Computed values

Crystal; Space group; Method; Energy relative to the composition-weighted average of CdHg4Se3Te2 and CdHg4S3Te2 in their Cm forms [meV atom⁻¹]
Hg4CdSeS2Te2; Cm, #8; hybrid DFT (HSE06); -0.718